CHCCHCO on the (111) surface of rhodium
functional: RPBE//rev-vdW-DF2
remark: the same calculation in rev-vdW-DF2 missed its lab check
adsorbate binding energy (negative = attractive): -2.60 eV
E<sub>form</sub> (ref. CH<sub>4</sub>(g), H<sub>2</sub>O(g), H<sub>2</sub>(g)): 6.21 eV

copper-doped penta-PdSe<sub>2</sub> monolayer, copper on the palladium site, free-standing
functional: HSE
remark: a hybrid suits the metal reservoir poorly; a lower bound, as the guest's own compounds aren't counted; not checked against measurements
formation energy in charge state 0, Se-rich conditions, with Cu in equilibrium with fcc Cu: -0.11 eV
formation energy in charge state 0, Pd-rich conditions, with Cu in equilibrium with fcc Cu: 1.19 eV

In<sub>2</sub>O<sub>3</sub> (Ia-3) at a substitutional Mo doping level of 1.9×10²¹/cm³ (6.25% of In positions), neutral dopant in a periodic supercell, site coordinated by 6 O, undoped r2SCAN lattice parameters, site symmetry -3, without SOC
functional: r²SCAN
remark: not checked against measurements; another form is close in energy, and other methods may prefer it; dopant states pin the Fermi level, so the carrier count is an estimate
VBM energy of the doped crystal relative to the pristine VBM, after alignment at the host cores: -0.066 eV
band-unfolding weight of the VBM state: 85 %
percentage contribution of molybdenum to the valence band maximum (VBM): 0.5 %
minority-spin VBM minus majority-spin VBM: 0.029 eV
conduction-band shift ΔE<sub>c</sub> relative to the undoped crystal, aligned at the host cores: 0.133 eV
spectral weight retained by the conduction band edge: 88 %

beta-Ga2O3 in C2/m, As on Ga's site, octahedral Ga site, neutral, 1e20 defects/cm³
functional: HSE06 (partly with r2SCAN force constants) + T-matrix and Boltzmann transport
remark: the same calculation in r2SCAN missed its lab check; the longest shear waves are probably too slow
mean inverse phonon lifetime at 1 THz from defect-induced force-constant changes alone: 0.13 ns⁻¹

gaseous TeOF4, name: tetrafluorooxotellurium
functional: PBE0-D3(BJ)//ωB97X-D3(BJ)
remark: not checked against measurements
IP_vert: 12.64 eV
adiabatic IP: 11.78 eV
EA_vert: 2.31 eV
anion vertical electron detachment energy (VEDE): 5.15 eV

clean tungsten (110) surface, reaction EtSH → C2H5S* + H* (by C-H scission; EtSH = ethanethiol), supercell area of 1.13 nm²
functional: rev-vdW-DF2//r2SCAN+rVV10
remark: r2SCAN+rVV10 missed its lab check on barriers
barrier height measured from the adsorbed state: 0.68 eV
ΔE‡ relative to the separated reactants: -1.06 eV

atomic O on m-ZrO<sub>2</sub>(-111) with 4.5 bridging OH per nm² (hydroxylated surface), surface coverage 0.75 /nm²
functional: rev-vdW-DF2//r2SCAN+rVV10
remark: not checked against measurements; a bond of the surface opens
electronic adsorption energy ΔE<sub>ads</sub>, exothermic negative: -2.92 eV
E<sub>ads</sub> (vs. ½ O<sub>2</sub>): 0.16 eV

β-Si<sub>3</sub>N<sub>4</sub>(0001) with surface group densities of 6.0 nm⁻² for NH<sub>2</sub> and 6.0 nm⁻² for NH, etch step (*N)2(*NH)HfF + HF(g) → (*N)2HfF2···*NH2 (HF adding across the Hf-N back bond (to *NH); Hf in place of the reacting Si atom; the site also has a dative bond to *NH), in-plane cell area of 1.50 nm²
functional: r2SCAN+rVV10
outward dipole moment of the cell with the products adsorbed, relative to the unreacted surface: -0.15 e Å

Ir(111) with its terrace covered by 3.9 F per nm², etch step *IrF4 + *F → IrF5(g) (the Ir is an adatom, and takes F from the terrace), cell area 1.02 nm²
functional: RPBE//r2SCAN+rVV10
remark: not checked against measurements
reaction energy with the products still adsorbed: 0.19 eV
energy of reaction forming the adsorbed product, lowest-energy structure found: 0.21 eV

amorphous indium zinc oxide with an atomic In:Zn ratio of 1:3, O atom (bonded to 2 In and 2 Zn; 3.24 Å from the defect) at an O vacancy (charge 0; the missing O was bonded to 2 In and 2 Zn; nearest metals Zn at 1.5 Å, In at 1.9 Å, In at 2.4 Å, Zn at 2.6 Å and Zn at 3.0 Å)
functional: r²SCAN
remark: not checked against measurements; a learned potential made the glass; it may ionize in a larger cell; includes a lasting rearrangement of the glass; with the core hole its sign may differ
initial-state O 1s core-level binding energy shift relative to the O average in the defect-free film: -0.06 eV
initial-state ΔBE(O 1s) vs. the same atom without the defect: -0.20 eV

Al segregated at the Σ7 (21-30)[0001] symmetric tilt grain boundary in hcp Ru, 1 solute atom per 0.61 nm²
functional: GGA-PBEsol
remark: only its sign in r2SCAN was checked against measurements; the host has moments that may be an artifact
Δ(2γ_int) per solute atom in the Rice-Wang model, solute in the as-cleaved position (negative = embrittling): -0.34 eV

amorphous InGaZnO_x (In/Ga/Zn molar ratio 1/3/6), Zn atom (bonded to 5 O; 3.86 Å from the defect) at an O vacancy (charge +2; the missing O was bonded to 4 Zn; nearest metals Zn at 2.2 Å, Zn at 2.3 Å, Zn at 2.5 Å, Zn at 2.6 Å and Zn at 2.7 Å)
functional: HSE06 on r2SCAN geometries
remark: such values missed their lab check; a learned potential made the glass
nuclear quadrupole coupling constant C_Q of ⁶⁷Zn: -21.0 MHz

YAl3N4 in Cm, Cr on Al's site, an ordered alloy, on the 2a site with 4 N neighbours at a mean 1.95 Å, with the pure elements as reservoirs
functional: rev-vdW-DF2 with HSE06 band edges
remark: not checked against measurements
defect formation energy with E<sub>F</sub> halfway between the VBM and CBM: 2.34 eV
favored charge state for the Fermi level at the gap center: 1 e

gas-phase reaction Si(OtBu)4 + NH3 → Si(NH2)(OtBu)3 + tBuOH
functional: ωB97M-V//PBE0-D3(BJ)
remark: not checked against measurements
enthalpy of reaction at 298 K: 61.0 kJ/mol
ΔG<sub>r</sub> at 298 K and 1 bar: 45 kJ/mol
ΔG<sub>r</sub> at 500 K and 1 bar: 31 kJ/mol
ΔG<sub>r</sub> at 700 K and 1 bar: 16 kJ/mol

polar orthorhombic (Pca21) Hf<sub>0.5</sub>Zr<sub>0.5</sub>O<sub>2</sub> with Ca on 3.12% of the cation sites and compensating vacancies on 1.56% of the O sites, biaxially strained (-1%) (111) film, single Zr<sub>16</sub>Hf<sub>15</sub>CaO<sub>63</sub> SQS, coherent polarization reversal, O-crossing path through Pbcm (cation planes traversed)
functional: r²SCAN
remark: not checked against measurements
ferroelectric switching barrier: 157.6 meV per formula unit
energy offset of the reversed-polarization state from the starting state, without dopant migration: 1.4 meV per formula unit
P<sub>s</sub> = ΔP/2 along the c axis: 66.2 μC/cm²

one Cd atom on free-standing graphene with a divacancy whose 4 rim atoms are replaced by O
functional: RPBE on r2SCAN+rVV10 geometries
remark: the same calculation in r2SCAN+rVV10 missed its lab check
binding strength at the deepest site, measured from the isolated atom (positive if bound): -0.17 eV
transition-state energy for penetration relative to the free atom: 3.08 eV
energy at the global minimum site vs. adatom on the pristine sheet: 0.05 eV
energy difference between the penetration transition state and an adatom on the pristine sheet, positive if the transition state is higher: 2.96 eV

As1 Ga1 in No. 216, uniaxial tension along [100] superimposed on a constant hydrostatic pressure of 8 GPa, other stress components relaxed, stress and strain relative to the hydrostatic state
functional: r²SCAN
true tensile stress at 15% strain: 16.5 GPa
true tensile stress at 17.5% strain: 19.2 GPa
true tensile stress at 20% strain: 21.6 GPa
true tensile stress at 22.5% strain: 23.5 GPa
true tensile stress at 25% strain: 24.8 GPa

the aqueous conversion of [V(OH)3(H2O)3] (octahedral, triplet) to [V(OH)3(H2O)2] (trigonal bipyramidal, triplet), balanced by liquid water
functional: ωB97M-V/SMD//B3LYP-D4 with no outer waters
remark: not checked against measurements
Gibbs energy change under standard-state conditions at 25 °C: -17.1 kJ/mol

F_i defect in amorphous In-Ga-Zn oxide, cation ratio In:Ga:Zn = 10:1:1, fluoride site at q = -1, bond lengths F–Zn 2.10 Å, F–In 2.17 and 2.35 Å, Fermi level at the CBM, relative to ½F<sub>2</sub>
functional: HSE
remark: a learned potential made the glass; not checked against measurements; one site in one model
ΔE<sub>f</sub> (charge -1): -2.78 eV

amorphous Al<sub>2</sub>O<sub>3</sub> with 7.2 OH per 100 Å² of surface, pivalic acid adsorbed, supercell area of 1.11 nm²
functional: rev-vdW-DF2//r2SCAN+rVV10
remark: not checked against measurements; includes a surface proton's move; one patch of a glass that a learned potential made; the slab has a lower form
molecular ΔE<sub>ads</sub> (negative for binding): -1.43 eV

Σ35 (513)[11-2] symmetric tilt grain boundary in CsCl-type RuAl
functional: r²SCAN
min. Al-Al interatomic distance, d<sub>min</sub>: 2.62 Å
minimum Al-Ru internuclear distance: 2.35 Å
min. Ru-Ru interatomic distance, d<sub>min</sub>: 2.29 Å

Ni1 Si3 Y1 in No. 65, r2SCAN-relaxed structure, a < c < b
functional: r2SCAN with spin–orbit coupling + Boltzmann transport with a constant mean free path
remark: not checked against measurements
[ρ(B) − ρ(0)]/ρ(0) (orbital, B ⊥ J, mean of three axes, Bλ = 100 T nm): 2.2 %
[ρ(B) − ρ(0)]/ρ(0) (orbital, B ⊥ J, mean of three axes, Bλ = 1000 T nm): 57 %
longitudinal orbital magnetoresistance Δρ/ρ at Bℓ = 100 T nm, averaged over three axes: 0.89 %
longitudinal orbital magnetoresistance Δρ/ρ at Bℓ = 1000 T nm, averaged over three axes: 19 %

gas-phase reaction Al(nPr)Cl2 → AlCl2 + nPr
functional: a collision-limit estimate on ωB97M(2)//PBE0-D3(BJ)
remark: not checked against measurements
log10 of the upper-bound first-order rate constant (s⁻¹) in the high-pressure limit at 200 °C: -17.7
log10 of the upper-bound first-order rate constant (s⁻¹) in the high-pressure limit at 300 °C: -11.2
log10 of the upper-bound first-order rate constant (s⁻¹) in the high-pressure limit at 400 °C: -6.7

lone iridium (Ir) atom on free-standing pristine monolayer 1H-MoS<sub>2</sub>, lattice stretched 6% in both in-plane directions, transition state for permeation through the layer
functional: r2SCAN+rVV10
energy penalty for distorting the sheet: 4.66 eV

N5 Ta3 in No. 63, arsenic dopant on a nitrogen site, 8f site, 4-fold Ta coordination, ⟨d⟩ = 2.12 Å
functional: r²SCAN
remark: this charge state isn't settled
shortest As–N separation, defect charge +6: 1.87 Å
magnitude of the As displacement from its lattice site for defect charge +6: 2.44 Å
shortest As–N separation, defect charge +5: 1.87 Å
magnitude of the As displacement from its lattice site for defect charge +5: 2.20 Å
shortest As–N separation, defect charge +4: 1.91 Å
magnitude of the As displacement from its lattice site for defect charge +4: 2.12 Å

reaction of aqueous HF with Ge(SiH<sub>3</sub>)F<sub>2</sub>-H (a cluster model of SiGe) that breaks the Ge-H bond, associative pathway, 3 additional explicit waters, etchant concentration 1 mol/L
functional: ωB97M-V/SMD//B3LYP-D4
remark: this method missed its lab check
Gibbs energy change ΔG for forming the prereaction complex from the separated reactants at 25 °C: 20.0 kJ/mol
relative Gibbs energy of TS1 (Ge-F bond forming and H transfer, 25 °C, separated reactants taken as zero): 22.2 kJ/mol
free energy of the adduct intermediate relative to the isolated reactants at 25 °C: 21.0 kJ/mol
ΔG(separated reactants → TS2) for Ge–H bond cleavage with transfer of H at 25 °C: 118.9 kJ/mol
Gibbs free energy change from the separated reactants to the product complex at 25 °C: -8.3 kJ/mol

amorphous InGaZnO_x (In/Ga/Zn molar ratio 1/3/2), Ga atom (neighbours O at 1.81, 1.81, 1.85 and 1.94 Å; nearest metal Ga at 2.99 Å; 1.97 Å from the defect) at an O vacancy (charge +2; the missing O was bonded to 2 In and 1 Ga; nearest metals Ga at 2.0 Å, Ga at 2.4 Å, In at 2.4 Å, In at 3.0 Å and Ga at 3.0 Å)
functional: HSE06 ΔSCF on r2SCAN geometries
remark: not checked against measurements; a learned potential made the glass; includes a lasting rearrangement of the glass; without the cell's charged background, about 0.2 eV higher per unit of positive charge
Ga 2p core-level binding energy shift relative to the Ga average in the defect-free film: 0.74 eV

Hf<sub>0.5</sub>Zr<sub>0.5</sub>O<sub>2</sub> in the tetragonal P42/nmc structure with Ba replacing 3.12% of the cations, charge-balanced by vacancies on 1.56% of the O sites, in-plane lattice fixed to the polar phase's (001) plane at 0% biaxial strain, most stable orientation of this phase, one Zr<sub>16</sub>Hf<sub>15</sub>BaO<sub>63</sub> special quasirandom structure
functional: r²SCAN
remark: not checked against measurements; the tetragonal cell is distorted, and is tetragonal only on average
⟨ε<sub>∞</sub>⟩: 4.84

amorphous Zr2Al2O7, reaction Al-O + NH3 → Al-NH2 + H-O of one molecule with one Al-O bond, lowest found in a search over such bonds
functional: PBE0-D3(BJ) on r2SCAN+rVV10 geometries
remark: the same calculation in r2SCAN+rVV10 missed its lab check on reaction energies; a learned potential made the glass; the search is unsure in glasses with a metal; the attacked bond doesn't fully break
net reaction energy E<sub>rxn</sub> (reference: molecule in vacuum and empty glass matrix, negative values favorable): -0.14 eV

single Ca interstitial in bond-switching amorphous SiO<sub>2</sub> of ordinary density, most stable site in each amorphous cell, cell-averaged
functional: PBEsol on r2SCAN geometries
remark: not checked against measurements; the glass is a bond-switching model
trap level E<sub>t</sub> − E<sub>v</sub> (2+/0): 3.40 eV

diamond cubic Si, yttrium interstitial, q = 0, S = 3/2, approximately T<sub>d</sub> symmetry
functional: DD-PBE0 on HSE06 geometries
remark: the ground state is unsure; probably depends on the cell's size
total net spin on silicon atoms: 2.62 electrons
total net spin on yttrium atoms: 0.38 electrons

Si-terminated HfSi(210) (lattice constants b < c < a) with adsorbed SiH<sub>3</sub>I
functional: detailed balance with unit sticking on rev-vdW-DF2
remark: this method missed its lab check on binding energies; some starts fell apart, so it may be short-lived
log10 k<sub>des</sub> (s⁻¹) at 200 °C: -3.8
log10 k<sub>des</sub> (s⁻¹) at 300 °C: -0.3
log10 k<sub>des</sub> (s⁻¹) at 400 °C: 2.2